Simulation summary

Formula; Symmetry; Method; a-axis length [Å]; c-axis lattice parameter [Å]; Calculated density [g/cm³]; Average nearest-neighbor distance [Å]
hexagonal HfSiC2; P6_3mc, no. 186; DFT-PBEsol; 3.280; 11.11; 7.398; 1.964